Calculated properties

- Y5Pd4Ag (space group P4/mmm): r2SCAN formation energy -0.77 eV/atom
- Ba7CoV6O21Cl4 (space group Cmcm): r²SCAN+U electron density of states mass 7.9 m_e, effective density of conduction states at 300 K 5.6e+20 per cm³, distance to the next conduction band of its spin 0.00 eV, distance to the conduction bottom of the other spin 0.05 eV, hole mass 20 m_e, hole density of states mass 7.3 m_e